First-principles data

At the PBEsol on rescaled r2SCAN geometries level, a free-standing [0001] nanowire (d = 2.05 nm) of Mo1 P1 (P6̄m2, #187) (Mo₃₇P₃₆ per period, 73 atoms in total) (remark: functionals differ widely on its moments; its moments gain little, and may vanish with more k-points) shows a maximum atomic magnetic moment of 0.00 μ_B. At the DFT (r2SCAN) level, a free-standing [111] nanowire (d = 0.61 nm) of Hf1 N1 (Fm3̄m, #225) (Hf₁₀N₁₀ per period, 20 atoms in total) (remark: partly reconstructed from the ideal cut; magnetic here, unlike the bulk, perhaps spuriously; another spin state competes) shows a maximum atomic magnetic moment of 0.18 μ_B, an algebraically smallest magnetic moment on any atom (largest moment defined as positive) of -0.02 μ_B and a Σμ_i over all atoms in the 20-atom cell of 0.79 μ_B. At the RPBE on rescaled PBEsol geometries level, a free-standing 0.49 nm thick (110) film of Ni (Fm-3m) (4 atomic layers) shows a maximum atomic magnetic moment of 0.77 μ_B, an algebraically smallest magnetic moment on any atom (largest moment defined as positive) of 0.68 μ_B and a Σμ_i over all atoms in the 4-atom cell of 2.90 μ_B. According to RPBE on rescaled r2SCAN geometries, a free-standing [110] nanowire (d = 0.78 nm) of Al1 Sc1 (Pm3̄m, #221) (Al₆Sc₆ per period, 12 atoms in total) has a maximum atomic magnetic moment of 0.35 μ_B, an algebraically smallest magnetic moment on any atom (largest moment defined as positive) of -0.04 μ_B and a Σμ_i over all atoms in the 12-atom cell of 0.70 μ_B.